First-principles data

| Crystal | System | Functional | Remark | Stable charge state at the VBM of amorphous ZrO2 [e] | Stable charge state at the CBM of amorphous ZrO2 [e] |
|---|---|---|---|---|---|
| interstitial O near the interface of amorphous ZrO2 on amorphous Al2O3 | 0.2 Å into the amorphous Al2O3 from interface 2, bonded to 1 Al + 1 O + 2 Zr at charge 0, bonded to 2 Al + 1 Zr at charge -2 | TASK | one site in one model; shallow levels aren't counted; the defect moves or rebonds away from this site; its depth differs with its charge | 0.00 | -2 |